PdZr3 [Pm-3n] by DFT (r2SCAN) => ΔE_f -0.29 eV/atom
Zn3PdCa [Cmcm] by DFT (r2SCAN) => atomic volume 18.3 Å^3/atom